Task: estimate the PET-OMAD-S (machine-learned potential) result for P substituting for C (site 2 of 4) in NbSi3C4 (space group P3m1) (1 in 16).
Answer: energy of substitution 0.56 eV

Q: What does PBE+D3(BJ) give for Bi substituting for Sn in TiSn2S6 (space group C2/m) (1 in 6)?
A: The energy of substitution is 1.08 eV.

Task: estimate the PET-MAD-S 1.6 (machine-learned potential) result for a chlorine substitutional on sulfur (next to 3 Mo) in TiMoS$_4$ (titanium molybdenum sulfide) (space group P$\bar{6}$m2) (1 in every 16 substituted) (remark: doubtful: it includes the strain energy of another functional's geometry).
Answer: energy of substitution 0.34 eV

Task: estimate the PBE+D3 result for a bismuth substitutional on selenium in SnSSe (space group P$\bar{3}$m1) (1 in every 8 substituted) (remark: doubtful: it includes the strain energy of another functional's geometry).
Answer: energy of substitution 1.36 eV

Task: estimate the DFT (PBEsol) result for a lead substitutional on indium (site 2 of 4) in In$_4$Ga$_3$AlN$_8$ (indium gallium aluminum nitride) (space group P3m1) (1 in every 12 substituted).
Answer: energy of substitution 2.01 eV

Task: estimate the SevenNet-l3i5 (machine-learned potential) result for P substituting for S (next to 5 La) in alpha-LaS2 (space group P21/c) (1 in 16).
Answer: energy of substitution 2.26 eV

Task: estimate the MACE-MPA-0 (machine-learned potential) result for In substituting for Si in 3C-SiC (space group F-43m) (1 in 16).
Answer: energy of substitution 3.11 eV

Task: estimate the MACE-MPA-0 (machine-learned potential) result for Sb substituting for Si in CdZnSiO4 (space group I212121) (1 in 4).
Answer: energy of substitution 5.07 eV

Task: estimate the DFT (PBE) result for a nitrogen substitutional on carbon (site 2 of 2) in Si$_2$CGe (space group R3m) (1 in every 8 substituted) (remark: doubtful: it includes the strain energy of another functional's geometry).
Answer: energy of substitution 0.03 eV

Q: What does revTPSS give for a bismuth substitutional on tellurium in Cu$_2$Li$_2$SeTe (space group P4mm) (1 in every 4 substituted) (remark: doubtful: it includes the strain energy of another functional's geometry)?
A: The energy of substitution is 1.29 eV.

Q: What does DFT-LDA give for a vanadium substitutional on tungsten (site 1 of 2) in MoW$_3$S$_8$ (molybdenum tungsten sulfide) (space group Imm2) (1 in every 6 substituted) (remark: doubtful: it includes the strain energy of another functional's geometry)?
A: The energy of substitution is -0.28 eV.

Q: What does DFT (PBEsol) give for an iodine substitutional on selenium in Tl$_3$VSe$_4$ (thallium vanadium selenide) (space group I$\bar{4}$3m) (1 in every 16 substituted)?
A: The energy of substitution is 0.39 eV.